Computed values

With PET-OMAD-S (machine-learned potential), we obtain for tetragonal Sr$_6$CN$_2$Se in #123 a formation energy of -0.4 eV/atom.

With PBEsol, we obtain for CsCl-type MgTl (biaxial ε$_∥$ = +0.75%, (001) plane) a density of states within about 0.2 eV of the Fermi level of 0.383 states/eV per atom, a mean Fermi velocity of 12.91 10⁵ m/s, an energy relative to the unstrained cell of 0.615 meV/atom and a mean in-plane stress, positive in tension of 0.519 GPa.

Calculations on rhombohedral SiC in #166 with PBE+D4 yield an elastic constant C33 of 515.6 GPa, an elastic constant C44 of 127.4 GPa, a Poisson's ratio (Hill average) of 0.165, a longitudinal speed of sound in a polycrystal of 11.79 km/s, a transverse speed of sound in a polycrystal of 7.463 km/s and an elastic Debye temperature of 1104 K. In experiments on SiC (3C, F-43m), the Debye temperature is 1200 K. In experiments on SiC (phase not stated), the Poisson's ratio is 0.19 (ceramic, sintered), the longitudinal speed of sound is 13.06 km/s (approximate) and the transverse speed of sound is 7.52 km/s (ceramic, 293 K, sintered).

Calculations on phenacite-type Ge$_3$N$_4$ with PBE yield a calculated band gap of 1.9 eV.

With PBEsol, we obtain for YLuO3 in P3m1 a volume of 13 Å³/atom.

With PBEsol, we obtain for the aluminum nitride AlN (cell parameters taken from GaN) a shear modulus (Hill average) of 115.7 GPa, a Young's modulus (Hill average) of 273.9 GPa, an elastic constant C11 of 319.2 GPa, an elastic constant C12 of 80.10 GPa and an elastic constant C13 of 48.59 GPa. In the lab, unstrained AlN (P63mc) shows a shear modulus of 131 GPa (ceramic, average over several tests, plate impact tests), a Young's modulus of 330 GPa (substrate ceramic), a C11 of 410.5 GPa (single crystal, ultrasonic pulse-echo) and a C13 of 98.9 GPa (single crystal, ultrasonic pulse-echo). In the lab, unstrained AlN (wurtzite, P63mc) shows a C12 of 149 GPa (298 K).

Calculations on chalcopyrite ZnGeP2 in I-42d with RPBE (remark: doubtful) yield a mean electron effective mass of 0.37 m_e.

Calculations on HfNbSi2 in Pmc21 with PBE yield a formation energy of -0.7 eV/atom.

With PBE+D3(BJ), we obtain for hexagonal Ga$_2$TeSe in #186 (biaxial ε$_∥$ = +1.5%, (0001) plane) a lattice constant a of 3.993 Å, a lattice constant c of 16.11 Å, a density of 5.167 g/cm³, a mean distance to the nearest neighbour of 2.523 Å, a shortest distance from Se to its first shell of neighbours of 2.546 Å and a longest distance from Se to its first shell of neighbours of 2.546 Å.

Calculations on rhombohedral As$_2$Te$_2$O in #160 with PBE+D3(BJ) yield a calculated band gap of 0.0 eV.

With r2SCAN, we obtain for orthorhombic iron chromium oxide Fe$_2$CrO$_4$ in #74 a formation energy of -1.9 eV/atom.

With PBE, we obtain for tetragonal HfZrGeSiSe$_8$ in #82 a volume of 23 Å³/atom.